First-principles data

Task: estimate the vdW-DF3-opt2 result for monoclinic Ca1 Cl2 N2 (C2/m).
Answer: mean atomic volume 25 Å³ per atom